First-principles data

An In atom (with a share of the trapped electrons; neighbours O at 2.12, 2.19, 2.19, 2.32 and 2.34 Å; nearest metal In at 2.87 Å; 2.07 Å from the defect) at an O vacancy holding one H (charge -1; as H on metal; the missing O was bonded to 3 In; nearest metals In at 1.8 Å, In at 2.1 Å, In at 2.7 Å, In at 3.5 Å and In at 3.6 Å) in amorphous indium-zinc oxide (2:1 In:Zn) was studied in DFT (r2SCAN) (remark: a learned potential made the glass; it may ionize in a larger cell; metals trap two of the electrons, and in HSE06 such forms are almost never as stable as charge +1), where its gain of s electrons in the atom's sphere (relative to the same atom without the defect) equals 0.09.
Within DFT (r2SCAN), an In atom (with a share of the trapped electrons; neighbours O at 2.14, 2.17, 2.20, 2.27 and 2.49 Å; nearest metal Ga at 2.68 Å; 2.75 Å from the defect) at interstitial H (charge -1; as a hydroxyl; nearest metals Ga at 2.5 Å, In at 2.7 Å, In at 2.8 Å, In at 3.2 Å and Ga at 3.2 Å) in non-crystalline In–Ga–Zn oxide with [In]:[Ga]:[Zn] = 1:4:1 (remark: a learned potential made the glass; metals trap two of the electrons, and in HSE06 such forms are almost never as stable as charge +1) is found to have a gain of s electrons in the atom's sphere (relative to the same atom without the defect) of 0.06.
Within DFT (r2SCAN), an In atom (with a share of the trapped electrons; neighbours O at 2.13, 2.18, 2.22, 2.25 and 2.62 Å; nearest metal Zn at 2.74 Å; 1.96 Å from the defect) at an O vacancy (charge 0; the missing O was bonded to 3 In and 1 Zn; nearest metals Zn at 1.6 Å, In at 2.0 Å, In at 2.0 Å, In at 2.9 Å and In at 3.1 Å) in amorphous indium-zinc oxide (1:1 In:Zn) (remark: a learned potential made the glass) is found to have a gain of s electrons in the atom's sphere (relative to the same atom without the defect) of 0.07.
An In atom (with a share of the trapped electrons; neighbours O at 2.16, 2.18, 2.23 and 2.28 Å; nearest metal Ga at 2.86 Å; 2.08 Å from the defect) at an O vacancy holding one H (charge -1; as H on metal; the missing O was bonded to 2 In, 1 Ga and 1 Zn; nearest metals Ga at 1.8 Å, In at 2.1 Å, In at 2.2 Å, Zn at 2.2 Å and In at 3.5 Å) in non-crystalline In–Ga–Zn oxide with [In]:[Ga]:[Zn] = 5:1:3 was studied in DFT (r2SCAN) (remark: a learned potential made the glass; it may ionize in a larger cell; metals trap two of the electrons, and in HSE06 such forms are almost never as stable as charge +1), where its gain of s electrons in the atom's sphere (relative to the same atom without the defect) equals 0.13.